the reactant complex of the gas-phase abstraction Ni(tmeda)Cl2 + F → Ni(CH3N(CH3)CH2CHN(CH3)CH3)Cl2 + HF, doublet; tmeda: tetramethylethylenediamine by ωB97M-V//ωB97X-D3(BJ) (remark: not checked against measurements; spin-contaminated) => relative enthalpy at 298 K (vs. separated reactants) -183.1 kJ/mol
product complex of the vapor-phase ligand redistribution MoO(CH$_3$)$_2$Cl$_2$ + Al(CH$_3$)$_3$ → MoO(CH$_3$)$_3$Cl + Al(CH$_3$)$_2$Cl, total electron spin 0 by PW6B95-D3(BJ)//ωB97X-D3(BJ) (ωB97X-V for some structures) (remark: not checked against measurements) => relative enthalpy at 298 K (vs. separated reactants) -141.7 kJ/mol
bare W(110), S atom (bonded to 2 H, and to 2 W of the surface) of intact adsorbed H2S, coverage 0.88 per nm² by RPBE ΔSCF on r²SCAN+rVV10 geometries (remark: not checked against measurements; at best metastable, as a reacted form is lower) => S 2p3/2 BE shift from S with 2 bonded H neighbors in H$_2$S vapor (WF of the adsorbate-free surface added) -1.26 eV
gas-phase protolysis Mo(CH2CHCH2)Cp(CO)2 + (CH3)2NNH2 → Mo(CH3N(CH3)NH)Cp(CO)2 + CH3CHCH2 by r²SCAN-D4//ωB97X-D3(BJ) (remark: the same calculation in ωB97M-V missed its lab check on transition metals' reaction enthalpies) => enthalpy of reaction at 298 K -6.9 kJ/mol
substrate-free Hf$_{0.5}$Zr$_{0.5}$O$_2$ film 8 cation layers thick, cut parallel to the (110) plane of the monoclinic P21/c crystal, alternating Hf/Zr layers, coverage of 1 HF per 38 Å² surface cell on each side by one-shot HSE06 on r²SCAN+rVV10 orbitals and geometries (remark: not checked against measurements; sensitive to the arrangement of H; the k-mesh can miss a band edge) => electron affinity from the bulk band edge for the surface with the higher vacuum level 2.97 eV, electron affinity χ of the lower-E$_{vac}$ face, referenced to the bulk conduction band minimum 2.88 eV
bilayer of MoSiGeN4 (N-Si-N-Mo-N-Ge-N from the bottom) on MoSiGeN4 (N-Ge-N-Mo-N-Si-N from the bottom) sliding from AbBcBbA BaAcAaB to AbBcBbA CbBaBbC stacking, site order: bottom to top, uppercase = anion by optB86b-vdW (remark: not checked against measurements; this method probably binds layers somewhat too strongly) => interlayer binding energy (in AbBcBbA BaAcAaB stacking) 30.05 meV/Å², sliding barrier (out of AbBcBbA BaAcAaB stacking) 48.29 meV per unit cell, sliding barrier per area (out of AbBcBbA BaAcAaB stacking) 6.392 meV/Å², sliding barrier (out of AbBcBbA CbBaBbC stacking) 0.52 meV per unit cell
rutile SnO2 (P42/mnm), Os on Sn's site, net spin 1 μB at charge +3 and 0 μB at charge +2 by DD-r²SCAN (remark: a lower electronic state was found; such values missed their lab check) => E$_{em}$^vert (e⁻ capture, initial q = +3) 2.62 eV, vertical valence-band-to-defect transition energy, initial charge +3 1.37 eV
cubic InAs (F-43m, no. 216), substitutional Gd impurity at the In site, charge q = 0, n$_{def}$ = 1×10²⁰ cm⁻³ by HSE06 (partly with r²SCAN force constants) + T-matrix and Boltzmann transport (remark: the same calculation in r2SCAN missed its lab check) => average phonon-defect scattering rate at 0.5 THz 0.27 ns⁻¹, average phonon-defect scattering rate at 1 THz 12 ns⁻¹, average phonon-defect scattering rate at 1.5 THz 80 ns⁻¹, average phonon-defect scattering rate at 2 THz 30 ns⁻¹
amorphous In-Ga oxide (In:Ga = 1:5), Ga atom (bonded to 4 O; 3.71 Å from the defect) at interstitial H (charge -1; as H on metal; nearest metals Ga at 1.5 Å, Ga at 2.7 Å, Ga at 2.8 Å, Ga at 2.9 Å and Ga at 3.1 Å) by r2SCAN meta-GGA (remark: such values missed their lab check; a learned potential made the glass; usually not the lowest form at this charge) => nuclear quadrupole coupling constant C_Q of ⁷¹Ga 19.0 MHz, EFG asymmetry parameter η 0.76
MoOCl$_4$* dissociation to MoCl$_4$* + O* on NH/Mo(321) with 10.8 NH species/nm², surface cell area 1.11 nm² by r²SCAN+rVV10//rev-vdW-DF2 (remark: the same calculation in rev-vdW-DF2 missed its lab check on clean surfaces' barriers; the layer rearranges into a higher form than its reference, and a lower one may exist; only an estimate, as no saddle converged; the clean surface's value is doubtful) => transition-state destabilisation relative to the clean surface, both energies referenced to the gas (positive = less stable) 3.33 eV
(10-10)-oriented β-phase Si$_3$N$_4$ with 3 Br in place of each of 3.0 N atoms per nm² of its originally bare surface, reaction N(surface) + 3/2 Br2(g) → 3 Br(surface) + 1/2 N2(g), 1.32 nm² surface cell by RPBE//r²SCAN+rVV10 (remark: not checked against measurements; a rebuilt layer, which a real surface needn't reach; this coverage is unstable against its neighbours, or a lower structure was missed) => average reaction energy from zero to this coverage -4.13 eV
amorphous Ga-Zn oxide (Ga:Zn = 1:2), O atom (bonded to 2 Ga and 2 Zn; 2.47 Å from the defect) at an O vacancy holding one H (charge +1; as H on metal; the missing O was bonded to 1 Ga and 3 Zn; nearest metals Ga at 1.8 Å, Zn at 2.3 Å, Zn at 2.4 Å, Zn at 2.5 Å and Zn at 3.6 Å) by LAK on r²SCAN geometries (remark: such values missed their lab check; a learned potential made the glass) => ¹⁷O quadrupole coupling constant (C_Q) -2.09 MHz
the transition state of the gas-phase protolysis WH2Cp2 + HBr → WHCp2Br + H2, singlet path by ωB97X-D3(BJ) => interatomic distance of the nascent H-H bond 0.78 Å, Mayer bond order for the newly forming hydrogen–hydrogen bond 0.79
beta-Ga$_2$O$_3$, substitutional W impurity at the Ga site, charge +1, spin 1, on the Ga site with 6 O at a mean 2.00 Å, about C1 symmetry, nucleus: Ga with 4 O at 1.82 to 1.87 Å, 3.36 Å from the atom with the most spin by r²SCAN on HSE06 geometries => C$_Q$(⁶⁹Ga) 18.8 MHz, spin-up minus spin-down electron count in the atom's Voronoi cell 0.007 electrons
monoclinic ZrO$_2$, pair made of a vacant O site and a substitutional La impurity at the Zr site, charge -2, spin 1/2, on the O site with 3 Zr at a mean 2.09 Å, about C1 symmetry, nucleus: Zr with 7 O at 2.11 to 2.26 Å, 3.27 Å from the atom with the most spin by HSE06 hybrid DFT (remark: hardly checked against measurements for such a metal; the orbital term is left out, and may be large; the isotropic part lacks core polarization) => anisotropic component (A∥ − A$_{iso}$)/2 of the ⁹¹Zr hyperfine tensor -6.13 MHz
(000-1)-oriented 4H-SiC in which every outermost carbon atom carries one hydrogen atom, etch step (*Si)3CH + CF3(g) → (*Si)3C• + CHF3(g) (CF3• taking H), 0.98 nm² surface cell by HSE06-D3(BJ)//r²SCAN+rVV10 with a ωB97M-V cluster correction (remark: not checked against measurements; on the hexagonally stacked one of this polytype's two terraces) => E$_{ads}$ of the reactant (negative if bound) -0.17 eV, ΣE(isolated products) − ΣE(isolated reactants) -0.30 eV, ΔE (separated reactants → adsorbed products) -0.57 eV, desorption energy E$_{des}$ of the volatile product 0.27 eV
amorphous In-Ga mixed oxide with a molar In-to-Ga ratio of 2:1, O atom (neighbours Ga at 2.10 Å (which has 5 O), In at 2.13 Å (6 O), In at 2.15 Å (6 O), In at 2.22 Å (6 O)), pristine structure from quench run 5, 1 eV line broadening, absolute energy scale set by the measured peak of ZnO by LAK with a full core hole on r²SCAN geometries (remark: not checked against measurements; a learned potential made the glass) => O K-edge absorption cross section at the 1st of 3 peaks 1.20 Mb, σ$_{abs}$ at O K-edge peak 2 of 3 0.77 Mb, oxygen K-edge X-ray absorption cross section at peak 3 of 3 0.73 Mb
wurtzite AlN (P63mc), Hf on Al's site next to Zn on Al's site, charge +1, spin 1/2, about Cs symmetry, nucleus: N with 3 Al at 1.85 to 1.88 Å and 1 Zn at 1.96 Å, 3.31 Å from the atom with the most spin, mean of 2 alike by DD-PBE0 on HSE06 geometries => isotropic hyperfine parameter A$_{iso}$ of ¹⁴N 2.31 MHz, ¹⁴N dipolar HFCC A$_{dip}$ (A∥ = A$_{iso}$ + 2A_dip) 3.14 MHz, ¹⁴N quadrupole coupling constant e²qQ/h 1.08 MHz, spin-up minus spin-down electron count in the atom's Voronoi cell 0.058 electrons
amorphous InGaZnO4 with 6.9 OH per nm², O atom (in ClHInO; bonded to H and In, and to Ga of the surface; donating an H bond to O) of the adsorbed product of the step O-InCl2* + H2O → O-InCl(OH)* + HCl (earlier: InCl3 monomer binds at O-H and loses Cl as HCl), coverage 0.86 per nm² by r²SCAN+rVV10 (remark: one small patch, and a learned potential made the glass; the surface is metastable, as it has a lower form; the product may have lower forms) => O–H bond length 0.98 Å, O–In bond length 2.11 Å, O–Ga bond length to the surface 2.04 Å, length of the hydrogen bond donated to oxygen, measured between H and the acceptor 1.84 Å, vertical offset Δz from the highest non-H atom of the pre-adsorption surface -0.4 Å
clean GaN(10-10) surface, etch step *NH2 + *NH → *N + NH3(g) (NH3 forming from NH2 and a neighbouring NH; once the site has reacted with 3 HBr), 0.99 nm² surface cell by r²SCAN+rVV10 (remark: not checked against measurements; a better way to the gas may need less; a higher saddle may lie on the way; includes a rearrangement after desorption; the initial surface may have a lower form) => largest forward energy span between any two states of the reaction profile, including desorption 3.98 eV
zinc-blende InP (F-43m, no. 216), pair made of a substitutional Si impurity at the In site and antisite P on the In sublattice, charge +2, spin 1/2, about Cs symmetry, nucleus: In with 4 P at 2.54 to 2.62 Å, 2.62 Å from the atom with the most spin, mean of 2 alike by DD-PBE0 on HSE06 geometries => spin-up minus spin-down electron count in the atom's Voronoi cell 0.005 electrons
alpha-quartz SiO$_2$, pair made of a substitutional S impurity at the O site and a substitutional Mg impurity at the Si site, charge +1, spin 1/2, about C1 symmetry, nucleus: Si with 3 O at 1.59 to 1.61 Å and 1 S at 2.32 Å, 2.32 Å from the atom with the most spin by r²SCAN on HSE06 geometries (remark: this charge is never the stable one; the isotropic part lacks core polarization) => ²⁹Si Fermi contact term 19.7 MHz, A$_{dip}$(²⁹Si) (A∥ = A$_{iso}$ + 2A_dip) -1.01 MHz
ZnO:Cd (P6_3mc, N_Cd = 5.9×10²⁰ cm⁻³, substitutional on 1.39% of the Zn sublattice), without spin-orbit coupling, periodic arrangement of neutral dopant atoms, undoped bulk r2SCAN cell dimensions by r2SCAN meta-GGA (remark: not checked against measurements) => electron–dopant coupling strength (RMS matrix element × cell volume, Δk = 0.40 Å⁻¹, 0.54 eV from the CB edge) 40 eV Å³
the aqueous cleavage of the Si-O bond of SiF3-OH by H2PO4⁻, 3 further explicit waters, etchant at 1 mol/L, associative path by PBE0-D3(BJ)/SMD//B3LYP-D4 (remark: this method missed its lab check; in ωB97M-V/SMD it lies below a neighboring minimum, so is no barrier from that side) => G$_{rel}$ of the 2nd TS (H transfer, 25 °C, reference: reactants at infinite separation) 2.8 kJ/mol